Calculated properties

CaAg (space group Cmcm)
functional: r²SCAN
crystal density: 4.58 g cm⁻³
cohesive energy: 2.78 eV/atom
density of states at the Fermi level: 0.622 per eV per atom